First-principles data

At the GGA-PBEsol level, PbZnTe2 (P3m1) (remark: without LO-TO splitting) shows a maximum zone-center phonon frequency (no LO-TO splitting) of 185 cm⁻¹.